Computed values

tetragonal Nb2AlMo intermetallic in P4/mmm; HSE06; calculated bandgap 0.0 eV
Cd3NCl2I in Pm; r2SCAN+rVV10 (remark: without LO-TO splitting); maximum zone-center phonon frequency (no LO-TO splitting) 536 cm-1